{"compound": "conversion of cyclo[CH(SiCl)CHCHCHCH]* to cyclo[CH(Si)CHCHCHCH]* + Cl* over Si-terminated t-MoSi2(112) (t = tetragonal)", "method": "rev-vdW-DF2", "remark": "the surface itself rearranges", "TS Cl···Si distance (bond cleavage) [Å]": 2.84, "ν‡ (magnitude of the imaginary frequency, fixed slab) [cm-1]": 87, "net Bader charge of the adsorbate at the transition state [e]": -1.48, "ΔZPE‡ (forward) [eV]": -0.02}
{"compound": "one Pt atom on free-standing graphene with a divacancy whose 4 rim atoms are replaced by N and O in turn", "method": "rev-vdW-DF2 on r²SCAN+rVV10 geometries", "remark": "the same calculation in r2SCAN+rVV10 missed its lab check", "binding energy at the most stable site, relative to the free atom (positive = bound) [eV]": 3.06, "ΔETS for atom permeation, referenced to the gas-phase atom [eV]": -2.16, "most favourable site energy, adatom on the perfect sheet taken as zero [eV]": -1.20, "transition-state energy of through-layer migration, adatom on the pristine layer as reference [eV]": -0.30}
{"compound": "amorphous In-Ga mixed oxide with a molar In-to-Ga ratio of 1:5", "system": "In atom (neighbours O at 2.08, 2.11, 2.15, 2.19 and 2.44 Å; nearest metal Ga at 3.15 Å; 4.59 Å from the defect) at an O vacancy (charge +1; the missing O was bonded to 4 Ga; nearest metals Ga at 1.9 Å, Ga at 2.1 Å, Ga at 2.4 Å, Ga at 2.4 Å and Ga at 3.2 Å)", "method": "DFT-r2SCAN", "remark": "a learned potential made the glass; this form is never the stable one in HSE06", "local s spin magnetization inside the PAW sphere [electrons]": 0.008, "p-projected spin density integrated over the atomic PAW sphere [electrons]": 0.003, "l = 2 spin population in the atom's PAW augmentation sphere [electrons]": 0.001}
{"compound": "free-standing Hf0.5Zr0.5O2 slab (parent phase: monoclinic P21/c, orientation: (111), cation layers: 2)", "system": "Hf and Zr in alternate planes, with 4 H2O taken up on each face per 49 Å² cell", "method": "r²SCAN+rVV10", "remark": "not checked against measurements; sensitive to the arrangement of H", "average metal–oxygen bond distance for O bonded to 3 cations on the side with the higher vacuum level [Å]": 2.11, "average Bader charge of O bonded to 3 cations at the surface with the higher vacuum level [e]": -1.31, "average metal–oxygen bond distance for O bonded to 4 cations on the side with the higher vacuum level [Å]": 2.19, "average Bader charge of O bonded to 4 cations at the surface with the higher vacuum level [e]": -1.35, "average bond length of OH bonded to 1 cation on the surface with the higher vacuum level [Å]": 2.11, "⟨q_Bader⟩ for OH coordinated by 1 cation on the higher-E_vac surface [e]": -0.69}